{"compound": "LaBaTe2", "space_group": "R-3m, no. 166", "method": "r2SCAN", "D(E) averaged from about 0.2 eV below to about 0.2 eV above E_F [states/eV per atom]": 0.515, "mean Fermi speed [10⁵ m/s]": 5.177, "unscreened plasma energy averaged over polarisation directions [eV]": 3.507, "ħω_p,ab [eV]": 3.564, "c-axis unscreened plasma energy [eV]": 3.391, "directionally averaged resistivity–mean free path product [10⁻¹⁶ Ω m²]": 23.73}
{"compound": "TaS2 (tantalum disulfide)", "space_group": "R-3m, no. 166", "method": "vdW-DF3-opt1", "D(E) averaged from about 0.2 eV below to about 0.2 eV above E_F [states/eV per atom]": 0.506, "mean Fermi speed [10⁵ m/s]": 5.153}
{"compound": "CdPt4Ba", "space_group": "F-43m, no. 216", "system": "-1% biaxial strain in the (001) plane", "method": "r2SCAN", "D(E) averaged from about 0.2 eV below to about 0.2 eV above E_F [states/eV per atom]": 0.699, "E(ε) − E(0) [meV per atom]": 2.273, "⟨σ_∥⟩ (tension positive) [GPa]": -1.904}
{"compound": "B2 FeCo", "space_group": "Pm-3m, no. 221", "system": "+1.2% biaxial strain in the (110) plane", "method": "PBEsol", "D(E) averaged from about 0.2 eV below to about 0.2 eV above E_F [states/eV per atom]": 0.785, "mean Fermi speed [10⁵ m/s]": 3.713, "spin polarization near E_F [%]": -59.73, "maximum local spin moment [μ_B]": 2.789, "E(ε) − E(0) [meV per atom]": 4.242, "⟨σ_∥⟩ (tension positive) [GPa]": 5.011, "expt.": "unstrained Fe0.5Co0.5 (B2, Pm-3m): ordered moment 3 μB (for Fe, ordered alloy, approximate value, polarised neutron diffraction)"}
{"compound": "Cr3V2", "space_group": "I4/mmm, no. 139", "method": "r2SCAN+rVV10", "D(E) averaged from about 0.2 eV below to about 0.2 eV above E_F [states/eV per atom]": 0.639}
{"compound": "CsF2", "space_group": "I4/mmm", "system": "+5.4% shear strain between [110] and [001]", "method": "r2SCAN", "D(E) averaged from about 0.2 eV below to about 0.2 eV above E_F [states/eV per atom]": 0.599, "mean Fermi speed [10⁵ m/s]": 3.894, "E(ε) − E(0) [meV per atom]": 1.790, "stress in shear [GPa]": 0.493}
{"compound": "Ta2WMoN4", "space_group": "Amm2", "method": "HSE06", "D(E) averaged from about 0.2 eV below to about 0.2 eV above E_F [states/eV per atom]": 0.323}
{"compound": "rock-salt InP", "space_group": "Fm-3m", "system": "+1% biaxial strain in the (110) plane, other dimensions held", "method": "r2SCAN", "D(E) averaged from about 0.2 eV below to about 0.2 eV above E_F [states/eV per atom]": 0.517, "mean Fermi speed [10⁵ m/s]": 6.951, "E(ε) − E(0) [meV per atom]": 2.544, "⟨σ_∥⟩ (tension positive) [GPa]": 1.906}
{"compound": "Ta2Si (ditantalum silicide)", "space_group": "P-3m1, no. 164", "system": "-3% biaxial strain in the (10-10) plane", "method": "r2SCAN+rVV10", "D(E) averaged from about 0.2 eV below to about 0.2 eV above E_F [states/eV per atom]": 0.360, "mean Fermi speed [10⁵ m/s]": 5.424, "E(ε) − E(0) [meV per atom]": 16.19, "⟨σ_∥⟩ (tension positive) [GPa]": -5.462}
{"compound": "Ni5Ge", "space_group": "Cmmm, no. 65", "method": "LDA", "D(E) averaged from about 0.2 eV below to about 0.2 eV above E_F [states/eV per atom]": 1.400, "maximum local spin moment [μ_B]": 0.000}
{"compound": "La2Co2SnSi", "space_group": "P4mm", "method": "PBEsol+SOC", "D(E) averaged from about 0.2 eV below to about 0.2 eV above E_F [states/eV per atom]": 0.851, "maximum local spin moment [μ_B]": 0.762, "largest single-atom μ_orb (magnitude) [μ_B]": 0.051}
{"compound": "Sn2NiAuPd", "space_group": "P3m1, no. 156", "system": "-0.5% biaxial strain in the (10-10) plane", "method": "BLYP", "D(E) averaged from about 0.2 eV below to about 0.2 eV above E_F [states/eV per atom]": 0.411}